Pd8PtGe2 [C2/m]
functional: DFT-r2SCAN
ω_p: 4.11 eV
square root of the mean-square Fermi velocity: 4.32 ×10⁵ m/s
product of resistivity and mean free path: 14.2 ×10⁻¹⁶ Ω m²
minimum unscreened plasma frequency: 3.51 eV
largest principal value of ω_p: 4.40 eV
ρλ product along the best axis: 12.3 ×10⁻¹⁶ Ω m²

Na3WO4Cl [P4/nmm]
functional: r²SCAN shifted to the HSE06 gap
direct absorption onset at α = 1 μm⁻¹: 6.65 eV
calculated excess of the optical onset over the energy gap: 0.39 eV
direct absorption onset at α = 10 μm⁻¹: 6.82 eV
α_dir(589 nm): 0.00 per μm
limiting efficiency of a 0.5-micrometre-thick solar cell based on the direct absorption spectrum: 0.0 %

Ta2Fe6B [I4/mmm]
functional: r²SCAN+SOC
B orbital magnetic moment (spin quantization axis along c): 0.002 Bohr magnetons
B orbital moment for magnetization along the a axis: 0.003 Bohr magnetons

CaMgIr4 [F-43m]
functional: DFT-r2SCAN
Fermi-level density of states g(E_F) in the presence of SOC: 0.88 per eV per atom
E_coh with spin-orbit coupling: 5.28 eV per atom